Compound  Symmetry  Case  Theory  Theoretical energy band gap [eV]
hexagonal FePt2  P-62m  (10-10) surface, film thickness 6.4 Å  r²SCAN  0.00
monoclinic CoCuO4Pd2  P2/m  -  HSE06  0.00
VW8Mo4  R-3m  -  GAM  0.00
orthorhombic CdMgSSe  Pmc21  (010) surface, film thickness 14.4 Å  HSE06  2.74